DFT results

Calculations on the (10-10) surface of Y2ZrIr3 in P63/mmc (14.6 Å film) with GGA-PBEsol yield an E_vac − EF of 3.55 eV.

Calculations on a slab model of the (010) surface of ScHf5C6 (about 10 Å thick ({110} on the underlying cubic axes)) with r²SCAN yield an E_vac − EF of 3.69 eV.

With GGA-PBEsol, we obtain for the RhPt5 (100) surface in Cmmm (3.9 Å film) an E_vac − EF of 5.77 eV.

Calculations on the Au4CuGa (010) surface in Cmmm (16.3 Å film) with r²SCAN yield an E_vac − EF of 4.85 eV.